{"formula": "BaYPt2", "sg": "Pmmn", "xc": "r2SCAN", "density [g/cm³]": 9.81, "cohesive energy [eV/atom]": 5.44, "states at Fermi level [per eV per atom]": 0.527}